{"formula": "AuCu3-type In3Y", "case": "monocrystalline, zero surface specularity, mean over crystallographic orientations", "xc": "r2SCAN + SOC + a Boltzmann size-effect model", "remark": "not checked against measurements; its bulk resistivity comes from a calculation that missed its lab check", "electrical resistivity at T = 295 K for a square cross-section interconnect line with 5 nm width [μΩ-cm]": 37.0, "electrical resistivity at T = 295 K for a square cross-section interconnect line with 10 nm width [μΩ-cm]": 25.4, "electrical resistivity at T = 295 K for a square cross-section interconnect line with 20 nm width [μΩ-cm]": 19.6, "electrical resistivity at T = 295 K for a square cross-section interconnect line with 50 nm width [μΩ-cm]": 16.2}
{"formula": "Ni2LiSi", "sg": "Fm-3m, cubic", "case": "single-crystalline, (001) top surface, I ∥ [110], specularity parameter p = 0 at all surfaces", "xc": "r2SCAN + a Boltzmann size-effect model", "remark": "not checked against measurements; its bulk resistivity comes from a calculation that missed its lab check", "electrical resistivity at T = 295 K for a square cross-section interconnect line with 5 nm width [μΩ-cm]": 20.7, "electrical resistivity at T = 295 K for a square cross-section interconnect line with 10 nm width [μΩ-cm]": 13.6, "electrical resistivity at T = 295 K for a square cross-section interconnect line with 20 nm width [μΩ-cm]": 9.95}
{"formula": "C40 NbSi2", "case": "single-crystalline, (10-11) top surface, in-plane current with I ⟂ [-12-10], specularity parameter p = 0 at all surfaces", "xc": "r2SCAN + a Boltzmann size-effect model", "remark": "not checked against measurements; its bulk resistivity comes from a calculation that missed its lab check", "electrical resistivity at T = 295 K for a square cross-section interconnect line with 5 nm width [μΩ-cm]": 71.4, "electrical resistivity at T = 295 K for a square cross-section interconnect line with 10 nm width [μΩ-cm]": 48.5, "electrical resistivity at T = 295 K for a square cross-section interconnect line with 20 nm width [μΩ-cm]": 37.1}
{"formula": "tetragonal Pt2Si", "case": "single-crystalline, (001) top surface, in-plane current with I ⟂ [100], specularity parameter p = 0 at all surfaces", "xc": "r2SCAN + a Boltzmann size-effect model", "remark": "not checked against measurements; its bulk resistivity comes from a calculation that missed its lab check", "electrical resistivity at T = 295 K for a square cross-section interconnect line with 5 nm width [μΩ-cm]": 43.9, "electrical resistivity at T = 295 K for a square cross-section interconnect line with 10 nm width [μΩ-cm]": 24.3, "electrical resistivity at T = 295 K for a square cross-section interconnect line with 20 nm width [μΩ-cm]": 14.4}
{"formula": "GaV2C", "sg": "P63/mmc, hexagonal", "case": "single-crystalline, (10-10) top surface, in-plane current with I ⟂ [-12-10], specularity parameter p = 0 at all surfaces", "xc": "r2SCAN + a Boltzmann size-effect model", "remark": "not checked against measurements; its bulk resistivity comes from a calculation that missed its lab check", "electrical resistivity at T = 295 K for a square cross-section interconnect line with 5 nm width [μΩ-cm]": 82.8, "electrical resistivity at T = 295 K for a square cross-section interconnect line with 10 nm width [μΩ-cm]": 62.5, "electrical resistivity at T = 295 K for a square cross-section interconnect line with 20 nm width [μΩ-cm]": 52.0}
{"formula": "B2 RuSi", "case": "monocrystalline, zero surface specularity, mean over crystallographic orientations", "xc": "r2SCAN + a Boltzmann size-effect model", "remark": "not checked against measurements; its bulk resistivity comes from a calculation that missed its lab check", "electrical resistivity at T = 295 K for a square cross-section interconnect line with 5 nm width [μΩ-cm]": 38.2, "electrical resistivity at T = 295 K for a square cross-section interconnect line with 10 nm width [μΩ-cm]": 21.6, "electrical resistivity at T = 295 K for a square cross-section interconnect line with 20 nm width [μΩ-cm]": 13.1, "electrical resistivity at T = 295 K for a square cross-section interconnect line with 50 nm width [μΩ-cm]": 7.77}
{"formula": "SrCu2Si2", "sg": "I4/mmm", "case": "averaged over orientations, single crystal with fully diffuse surfaces", "xc": "r2SCAN + a Boltzmann size-effect model", "remark": "not checked against measurements; its bulk resistivity comes from a calculation that missed its lab check", "electrical resistivity at T = 295 K for a square cross-section interconnect line with 5 nm width [μΩ-cm]": 34.8, "electrical resistivity at T = 295 K for a square cross-section interconnect line with 10 nm width [μΩ-cm]": 22.4, "electrical resistivity at T = 295 K for a square cross-section interconnect line with 20 nm width [μΩ-cm]": 16.1, "electrical resistivity at T = 295 K for a square cross-section interconnect line with 50 nm width [μΩ-cm]": 12.4}
{"formula": "L21 SnNi2Mg", "case": "single-crystalline, (110) top surface, I ∥ [1-10], specularity parameter p = 0 at all surfaces", "xc": "r2SCAN + a Boltzmann size-effect model", "remark": "not checked against measurements; its bulk resistivity comes from a calculation that missed its lab check", "electrical resistivity at T = 295 K for a square cross-section interconnect line with 5 nm width [μΩ-cm]": 27.0, "electrical resistivity at T = 295 K for a square cross-section interconnect line with 10 nm width [μΩ-cm]": 18.0, "electrical resistivity at T = 295 K for a square cross-section interconnect line with 20 nm width [μΩ-cm]": 13.3}
{"formula": "CaAg", "sg": "Cmcm", "case": "averaged over orientations, single crystal with fully diffuse surfaces", "xc": "r2SCAN + SOC + a Boltzmann size-effect model", "remark": "not checked against measurements; its bulk resistivity comes from a calculation that missed its lab check", "electrical resistivity at T = 295 K for a square cross-section interconnect line with 5 nm width [μΩ-cm]": 43.1, "electrical resistivity at T = 295 K for a square cross-section interconnect line with 10 nm width [μΩ-cm]": 27.7, "electrical resistivity at T = 295 K for a square cross-section interconnect line with 20 nm width [μΩ-cm]": 19.8, "electrical resistivity at T = 295 K for a square cross-section interconnect line with 50 nm width [μΩ-cm]": 15.0}
{"formula": "Mo", "case": "single-crystalline, (110) top surface, in-plane current with I ⟂ [1-11], specularity parameter p = 0 at all surfaces", "xc": "r2SCAN + a Boltzmann size-effect model", "remark": "not checked against measurements", "electrical resistivity at T = 295 K for a square cross-section interconnect line with 5 nm width [μΩ-cm]": 17.4, "electrical resistivity at T = 295 K for a square cross-section interconnect line with 10 nm width [μΩ-cm]": 11.3, "electrical resistivity at T = 295 K for a square cross-section interconnect line with 20 nm width [μΩ-cm]": 8.23}
{"formula": "AlMgSi", "sg": "Pnma, orthorhombic", "case": "single-crystalline, (010) top surface, in-plane current with I ⟂ [100], specularity parameter p = 0 at all surfaces", "xc": "r2SCAN + a Boltzmann size-effect model", "remark": "not checked against measurements; its bulk resistivity comes from a calculation that missed its lab check", "electrical resistivity at T = 295 K for a square cross-section interconnect line with 5 nm width [μΩ-cm]": 34.4, "electrical resistivity at T = 295 K for a square cross-section interconnect line with 10 nm width [μΩ-cm]": 23.0, "electrical resistivity at T = 295 K for a square cross-section interconnect line with 20 nm width [μΩ-cm]": 16.7}
{"formula": "Au2Y", "sg": "I4/mmm, tetragonal", "case": "monocrystalline, zero surface specularity, mean over crystallographic orientations", "xc": "RPBE + a Boltzmann size-effect model", "remark": "not checked against measurements; its bulk resistivity comes from a calculation that missed its lab check", "electrical resistivity at T = 295 K for a square cross-section interconnect line with 5 nm width [μΩ-cm]": 44.3, "electrical resistivity at T = 295 K for a square cross-section interconnect line with 10 nm width [μΩ-cm]": 28.0, "electrical resistivity at T = 295 K for a square cross-section interconnect line with 20 nm width [μΩ-cm]": 19.7, "electrical resistivity at T = 295 K for a square cross-section interconnect line with 50 nm width [μΩ-cm]": 14.8}
{"formula": "D023 ZrAl3", "case": "(001) top surface, in-plane current perpendicular to [100], single crystal, fully diffuse surfaces (p = 0), D0_23 structure", "xc": "r2SCAN + a Boltzmann size-effect model", "remark": "not checked against measurements; its bulk resistivity comes from a calculation that missed its lab check", "electrical resistivity at T = 295 K for a square cross-section interconnect line with 5 nm width [μΩ-cm]": 40.0, "electrical resistivity at T = 295 K for a square cross-section interconnect line with 10 nm width [μΩ-cm]": 24.1, "electrical resistivity at T = 295 K for a square cross-section interconnect line with 20 nm width [μΩ-cm]": 16.0}
{"formula": "Pd2LaSi2", "sg": "I4/mmm, tetragonal", "case": "monocrystalline, zero surface specularity, mean over crystallographic orientations", "xc": "PBEsol + a Boltzmann size-effect model", "remark": "not checked against measurements; its bulk resistivity comes from a calculation that missed its lab check", "electrical resistivity at T = 295 K for a square cross-section interconnect line with 5 nm width [μΩ-cm]": 48.4, "electrical resistivity at T = 295 K for a square cross-section interconnect line with 10 nm width [μΩ-cm]": 34.9, "electrical resistivity at T = 295 K for a square cross-section interconnect line with 20 nm width [μΩ-cm]": 28.0, "electrical resistivity at T = 295 K for a square cross-section interconnect line with 50 nm width [μΩ-cm]": 23.9}
{"formula": "BiPd", "sg": "P63/mmc, hexagonal", "case": "single-crystalline, (11-20) top surface, I ∥ [0001], specularity parameter p = 0 at all surfaces", "xc": "r2SCAN + a Boltzmann size-effect model", "remark": "not checked against measurements; its bulk resistivity comes from a calculation that missed its lab check", "electrical resistivity at T = 295 K for a square cross-section interconnect line with 5 nm width [μΩ-cm]": 43.1, "electrical resistivity at T = 295 K for a square cross-section interconnect line with 10 nm width [μΩ-cm]": 27.8, "electrical resistivity at T = 295 K for a square cross-section interconnect line with 20 nm width [μΩ-cm]": 19.8}
{"formula": "L10 ZnPd", "sg": "P4/mmm, tetragonal", "case": "monocrystalline, zero surface specularity, mean over crystallographic orientations", "xc": "PBEsol + a Boltzmann size-effect model", "remark": "not checked against measurements; its bulk resistivity comes from a calculation that missed its lab check", "electrical resistivity at T = 295 K for a square cross-section interconnect line with 5 nm width [μΩ-cm]": 28.4, "electrical resistivity at T = 295 K for a square cross-section interconnect line with 10 nm width [μΩ-cm]": 16.2, "electrical resistivity at T = 295 K for a square cross-section interconnect line with 20 nm width [μΩ-cm]": 10.0, "electrical resistivity at T = 295 K for a square cross-section interconnect line with 50 nm width [μΩ-cm]": 6.22}